{"compound": "amorphous 62SiO2–29CaO–9ZrO2 (mol%)", "method": "r2SCAN+rVV10", "remark": "a learned potential made the glass; this method failed its lab check; its conductivities tend to be low", "κ_AF at 300 K [W/m-K]": 0.782, "heat diffusivity at 300 K [mm²/s]": 0.410}
{"compound": "amorphous Zr33.33O66.67", "system": "C at the O position (C_O), mean over sites", "method": "hybrid DFT (HSE06)", "remark": "this method missed its lab check; a learned potential made the glass; only 1 of 6 sites gave a value", "E_t − E_V, vertical transition 0 → -1 [eV]": 5.47, "vertical defect level below E_c, charge state 0 to -1 [eV]": -0.12}
{"compound": "amorphous Ge28Te45S17Se10", "method": "r2SCAN+rVV10", "remark": "a learned potential made the glass; its conductivities tend to be high", "Cahill minimum lattice thermal conductivity at 300 K [W/m-K]": 0.27, "Cahill-Pohl lower limit to the thermal conductivity at high T [W/m-K]": 0.27, "compressional wave velocity [km/s]": 2.32, "transverse sound velocity [km/s]": 1.30}
{"compound": "amorphous Hf57Al43 oxynitride with 22% N", "method": "r2SCAN+rVV10", "remark": "a learned potential made the glass", "harmonic lattice specific heat C_V at 100 K [J/(g K)]": 0.126, "harmonic lattice specific heat C_V at 150 K [J/(g K)]": 0.196, "harmonic lattice specific heat C_V at 200 K [J/(g K)]": 0.254, "harmonic lattice specific heat C_V at 250 K [J/(g K)]": 0.300, "harmonic lattice specific heat C_V at 300 K [J/(g K)]": 0.335, "harmonic lattice specific heat C_V at 400 K [J/(g K)]": 0.382}
{"compound": "amorphous 50.4B2O3–49.6CaO (mol%)", "method": "r2SCAN+rVV10", "remark": "a learned potential made the glass", "electronic contribution to the dielectric constant": 2.64, "total static dielectric constant": 7.81}
{"compound": "amorphous 28.2Ta2O5–47.4SiO2–24.4HfO2 (mol%)", "method": "r2SCAN+rVV10", "remark": "a learned potential made the glass", "harmonic lattice specific heat C_V at 100 K [J/(g K)]": 0.145, "harmonic lattice specific heat C_V at 150 K [J/(g K)]": 0.214, "harmonic lattice specific heat C_V at 200 K [J/(g K)]": 0.269, "harmonic lattice specific heat C_V at 250 K [J/(g K)]": 0.312, "harmonic lattice specific heat C_V at 300 K [J/(g K)]": 0.347, "harmonic lattice specific heat C_V at 400 K [J/(g K)]": 0.395}
{"compound": "amorphous W25O75", "system": "As at the W position (As_W)", "method": "hybrid DFT (HSE06)", "remark": "this method failed its lab check; a learned potential made the glass", "σ[ε(0/-1)] over sites, level referenced to the VBM [eV]": 0.14, "σ[ε(-2/-3)] over sites, level referenced to the VBM [eV]": 0.96, "σ[ε(-1/-3)] over sites, level referenced to the VBM [eV]": 0.49}
{"compound": "amorphous 47.4HfO2–37ZrO2–15.6Al2O3 (mol%)", "method": "r2SCAN+rVV10", "remark": "a learned potential made the glass; this method failed its lab check; its conductivities tend to be low", "κ_AF at 300 K [W/m-K]": 0.921, "heat diffusivity at 300 K [mm²/s]": 0.362}
{"compound": "amorphous 78HfO2–22MgO (mol%)", "method": "r2SCAN+rVV10", "remark": "a learned potential made the glass", "harmonic lattice specific heat C_V at 100 K [J/(g K)]": 0.123, "harmonic lattice specific heat C_V at 150 K [J/(g K)]": 0.187, "harmonic lattice specific heat C_V at 200 K [J/(g K)]": 0.238, "harmonic lattice specific heat C_V at 250 K [J/(g K)]": 0.276, "harmonic lattice specific heat C_V at 300 K [J/(g K)]": 0.304, "harmonic lattice specific heat C_V at 400 K [J/(g K)]": 0.339}
{"compound": "amorphous 66.3SiO2–9.3P2O5–17.4TiO2–7La2O3 (mol%)", "method": "r2SCAN+rVV10", "remark": "a learned potential made the glass", "density [g cm⁻³]": 3.029, "elastic modulus (E) [GPa]": 73.563, "average cation CN": 4.460, "average bond length [Å]": 1.812, "formation energy [eV per atom]": -3.004}
{"compound": "amorphous 35.1Ta2O5–28.4TiO2–27GeO2–9.5HfO2 (mol%)", "method": "r2SCAN+rVV10", "remark": "a learned potential made the glass; this method failed its lab check; its conductivities tend to be low", "κ_AF at 300 K [W/m-K]": 0.690, "heat diffusivity at 300 K [mm²/s]": 0.311}
{"compound": "amorphous C55H33Si12 (density 2.372 g/cm³)", "method": "r2SCAN+rVV10", "remark": "a learned potential made the glass; the glass is under strong stress", "harmonic lattice specific heat C_V at 500 K [J/(g K)]": 1.36, "harmonic lattice specific heat C_V at 600 K [J/(g K)]": 1.54}